DFT results

Crystal  Symmetry  Case  Method  Remark  Result
Fe3PdN  Pm-3m, No. 221  -  MS-PBEl  -  mean density of states in a window of roughly ±0.2 eV centred on E_F 0.666 states/eV per atom; spin polarization ratio near the Fermi energy -75.05 %; largest local spin magnetic moment μ_spin 2.750 μ_B
NiPtAu2  P2/m, No. 10  -  r²SCAN+rVV10  -  net spin moment 0.26 Bohr magnetons per atom
ordered Cd0.2Hg0.8Se0.6Te0.4  Imm2, No. 44  +1.6% (001) biaxial strain  SOGGA  -  E(ε) − E(0) 1.706 meV per atom; average in-plane normal stress (+ tensile, − compressive) 0.580 GPa
Hf2Sn  Cmmm  +2% biaxial strain in the (100) plane  PBEsol  -  volume per atom 21.3 Å³ per atom
TaWRu3  Cmcm, No. 63  -  PBEsol  -  minimum optical phonon frequency ω_min at the Γ point (imaginary modes negative) -87.64 cm-1
RuAuSn4  P4/mmm  -  PET-OMat-S (machine-learned potential)  -  polycrystalline shear modulus in the Voigt-Reuss-Hill approximation 16.31 GPa; polycrystalline Young's modulus (Hill) 45.48 GPa; single-crystal elastic constant C11 94.40 GPa; single-crystal elastic constant C12 69.59 GPa; single-crystal elastic constant C13 56.68 GPa; single-crystal elastic constant C33 89.68 GPa
Cs2RbTlPd2S4  Cm, No. 8  under +2.25% shear between [001] and [010]  PBEsol  without LO-TO splitting  highest optical phonon frequency at Γ 323 cm-1
TaZr2TiN4  Pmm2, No. 25  -  rev-vdW-DF2  -  volume per atom 11.0 Å³ per atom
BaNaMg2In2  P-3m1  -  PET-OMat-S (machine-learned potential)  -  polycrystalline shear modulus in the Voigt-Reuss-Hill approximation 12.97 GPa; polycrystalline Young's modulus (Hill) 33.11 GPa; single-crystal elastic constant C11 50.51 GPa; single-crystal elastic constant C12 19.62 GPa; single-crystal elastic constant C13 14.70 GPa; single-crystal elastic constant C33 31.28 GPa
ordered PbS0.5Te0.5  R-3m, No. 166  -  PBEsol  -  volume per atom 29.3 Å³ per atom
Sn2Ge4Si3C3  Cm, No. 8  -  PBEsol+D3  -  mean density of states in a window of roughly ±0.4 eV centred on E_F 0.176 states/eV per atom
ScNiCu  Cmcm, No. 63  -  LDA  doubtful: it includes the strain energy of another functional's geometry  heat of formation -0.36 eV/atom